Simulation summary

## Sc5Ir4Pd [P4/mmm]
PET-OMAD-S (machine-learned potential) results
c44: 76.45 GPa
VRH Poisson's ratio: 0.329
polycrystalline longitudinal sound velocity: 4.524 km/s
polycrystalline shear wave velocity: 2.282 km/s
Debye temperature from elastic constants: 299.5 K

## Ti₃Nb₂C₂N₃ [I4/mmm]
PET-OMAD-S (machine-learned potential) results
c44: 112.8 GPa
VRH Poisson's ratio: 0.264
polycrystalline longitudinal sound velocity: 8.478 km/s
polycrystalline shear wave velocity: 4.798 km/s
Debye temperature from elastic constants: 735.6 K

## Ta₃Al₂ [P4/mbm]
EAM (force field) results
c44: 61.11 GPa
VRH Poisson's ratio: 0.393
polycrystalline longitudinal sound velocity: 4.377 km/s
polycrystalline shear wave velocity: 1.840 km/s
Debye temperature from elastic constants: 238.6 K

## YVN2 [P63/mmc]
PBEsol results
c44: 155.5 GPa
VRH Poisson's ratio: 0.233
polycrystalline longitudinal sound velocity: 8.249 km/s
polycrystalline shear wave velocity: 4.865 km/s
Debye temperature from elastic constants: 724.9 K

## Cs₂CdGeTe₄ [I4̄2m]
PET-MAD-S 1.6 (machine-learned potential) results
c44: 6.81 GPa
VRH Poisson's ratio: 0.284
polycrystalline longitudinal sound velocity: 2.377 km/s
polycrystalline shear wave velocity: 1.306 km/s
Debye temperature from elastic constants: 127.7 K

## YFe₂GeP [I4mm]
SevenNet-0 (machine-learned potential) results
c44: 40.82 GPa
VRH Poisson's ratio: 0.333
polycrystalline longitudinal sound velocity: 5.108 km/s
polycrystalline shear wave velocity: 2.556 km/s
Debye temperature from elastic constants: 345.4 K

## Co₃Ga₂Al₂ [R3̄m]
SevenNet-0 (machine-learned potential) results
c44: 34.57 GPa
VRH Poisson's ratio: 0.360
polycrystalline longitudinal sound velocity: 5.635 km/s
polycrystalline shear wave velocity: 2.632 km/s
Debye temperature from elastic constants: 375.0 K

## FeCo₃ [I4/mmm]
PET-OMat-S (machine-learned potential) results
c44: 117.6 GPa
VRH Poisson's ratio: 0.316
polycrystalline longitudinal sound velocity: 5.723 km/s
polycrystalline shear wave velocity: 2.969 km/s
Debye temperature from elastic constants: 443.8 K

## TaCo₂Ni [R3̄m]
MACE-MPA-0 (machine-learned potential) results
c44: 105.5 GPa
VRH Poisson's ratio: 0.299
polycrystalline longitudinal sound velocity: 5.799 km/s
polycrystalline shear wave velocity: 3.107 km/s
Debye temperature from elastic constants: 448.5 K

## CuRhF₆ [P3̄1c]
SevenNet-l3i5+D3(BJ) (machine-learned potential) results
c44: 26.52 GPa
VRH Poisson's ratio: 0.247

## Ag₄Pt₅ [I4/mmm]
PET-OMAD-S (machine-learned potential) results
c44: 66.12 GPa
VRH Poisson's ratio: 0.373
polycrystalline longitudinal sound velocity: 3.975 km/s
polycrystalline shear wave velocity: 1.790 km/s
Debye temperature from elastic constants: 240.4 K

## K₃H₂F [P3̄m1]
HSE06 results
c44: 13.90 GPa
VRH Poisson's ratio: 0.219
polycrystalline longitudinal sound velocity: 4.506 km/s
polycrystalline shear wave velocity: 2.703 km/s
Debye temperature from elastic constants: 320.6 K

## In₄GaAs₅ [R3m]
PBEsol results
c44: 24.89 GPa
VRH Poisson's ratio: 0.291
empirical Vickers hardness estimate: 4.212 GPa
polycrystalline longitudinal sound velocity: 4.136 km/s
polycrystalline shear wave velocity: 2.246 km/s
Debye temperature from elastic constants: 248.3 K

## K₂CdGeSe₄ [I4̄2m]
PET-OMat-S (machine-learned potential) results
c44: 6.49 GPa
VRH Poisson's ratio: 0.287
polycrystalline longitudinal sound velocity: 2.854 km/s
polycrystalline shear wave velocity: 1.559 km/s
Debye temperature from elastic constants: 168.2 K

## Hf₂TiSiC₄ [P3m1]
MACE-MPA-0 (machine-learned potential) results
remark: doubtful: it relaxed to a cell whose proportions differ from the given one's by over 8%
c44: 45.68 GPa
VRH Poisson's ratio: 0.407
polycrystalline longitudinal sound velocity: 4.937 km/s
polycrystalline shear wave velocity: 1.950 km/s
Debye temperature from elastic constants: 275.1 K

## Cu4MnSe4 [I-42m]
PET-OMat-S (machine-learned potential) results
c44: 25.26 GPa
VRH Poisson's ratio: 0.342
polycrystalline longitudinal sound velocity: 3.945 km/s
polycrystalline shear wave velocity: 1.932 km/s
Debye temperature from elastic constants: 238.9 K

## Ir4CuGa3 [I4/mmm]
PET-OMat-S (machine-learned potential) results
c44: 95.24 GPa
VRH Poisson's ratio: 0.325
polycrystalline longitudinal sound velocity: 4.654 km/s
polycrystalline shear wave velocity: 2.372 km/s
Debye temperature from elastic constants: 328.6 K

## Li₂PdBr₆ [P3̄1m]
LDA results
c44: 0.13 GPa

## TaW₆ [R3̄]
PET-OMat-S (machine-learned potential) results
c44: 129.1 GPa
VRH Poisson's ratio: 0.310
polycrystalline longitudinal sound velocity: 4.872 km/s
polycrystalline shear wave velocity: 2.554 km/s
Debye temperature from elastic constants: 334.7 K

## NbGa [I41/amd]
PET-OMAD-S (machine-learned potential) results
c44: 58.51 GPa
VRH Poisson's ratio: 0.286
polycrystalline longitudinal sound velocity: 5.581 km/s
polycrystalline shear wave velocity: 3.053 km/s
Debye temperature from elastic constants: 400.0 K

## CaRhGa₃ [I4mm]
PET-OMat-S (machine-learned potential) results
c44: 19.56 GPa
VRH Poisson's ratio: 0.375
polycrystalline longitudinal sound velocity: 3.918 km/s
polycrystalline shear wave velocity: 1.750 km/s
Debye temperature from elastic constants: 217.3 K

## RbCdSbCl₆ [P312]
LDA results
remark: doubtful: it relaxed to a cell whose proportions differ from the given one's by over 8%
c44: 6.24 GPa
VRH Poisson's ratio: 0.429
polycrystalline longitudinal sound velocity: 3.278 km/s
polycrystalline shear wave velocity: 1.156 km/s
Debye temperature from elastic constants: 128.8 K

## Ag5Cu4 [P-3m1]
EAM (force field) results
c44: 31.39 GPa
VRH Poisson's ratio: 0.357
polycrystalline longitudinal sound velocity: 4.343 km/s
polycrystalline shear wave velocity: 2.046 km/s
Debye temperature from elastic constants: 278.8 K

## Hf₃N [P6₃22]
PET-MAD-S 1.6 (machine-learned potential) results
c44: 95.87 GPa
VRH Poisson's ratio: 0.242
polycrystalline longitudinal sound velocity: 4.471 km/s
polycrystalline shear wave velocity: 2.607 km/s
Debye temperature from elastic constants: 334.3 K

## TaV₄Mo₅ [P4/mmm]
PET-MAD-S 1.6 (machine-learned potential) results
c44: 49.50 GPa
VRH Poisson's ratio: 0.334
polycrystalline longitudinal sound velocity: 5.209 km/s
polycrystalline shear wave velocity: 2.600 km/s
Debye temperature from elastic constants: 352.3 K

## Cs₂TaBr₂I₄ [C2/m]
SevenNet-l3i5 (machine-learned potential) results
c44: 4.12 GPa
VRH Poisson's ratio: 0.323
polycrystalline longitudinal sound velocity: 1.638 km/s
polycrystalline shear wave velocity: 0.837 km/s
Debye temperature from elastic constants: 79.26 K

## Lu2MoO6 [I-42m]
PET-MAD-S 1.6 (machine-learned potential) results
c44: 38.39 GPa
VRH Poisson's ratio: 0.350
polycrystalline longitudinal sound velocity: 5.110 km/s
polycrystalline shear wave velocity: 2.455 km/s
Debye temperature from elastic constants: 345.6 K

## BaSrS₂O₈ [P3̄m1]
SevenNet-l3i5+D3(BJ) (machine-learned potential) results
c44: 26.53 GPa
VRH Poisson's ratio: 0.334

## Sc₄IrNi₂Cu [R3̄m]
PET-OMat-S (machine-learned potential) results
c44: 43.22 GPa
VRH Poisson's ratio: 0.316

## Ti₂CuAl₃ [P6₃/mmc]
EAM (force field) results
remark: doubtful: it relaxed to a cell whose proportions differ from the given one's by over 8%
c44: 19.16 GPa
VRH Poisson's ratio: 0.362
polycrystalline longitudinal sound velocity: 4.913 km/s
polycrystalline shear wave velocity: 2.282 km/s
Debye temperature from elastic constants: 303.0 K

## CaIn₂Ir₄Sn₄ [I4̄2m]
SevenNet-l3i5 (machine-learned potential) results
c44: 32.62 GPa
VRH Poisson's ratio: 0.366
polycrystalline longitudinal sound velocity: 3.710 km/s
polycrystalline shear wave velocity: 1.707 km/s
Debye temperature from elastic constants: 203.5 K

## CuIn₂PSe₂ [I4̄m2]
SevenNet-0 (machine-learned potential) results
c44: 25.02 GPa
VRH Poisson's ratio: 0.325
polycrystalline longitudinal sound velocity: 3.951 km/s
polycrystalline shear wave velocity: 2.011 km/s
Debye temperature from elastic constants: 227.4 K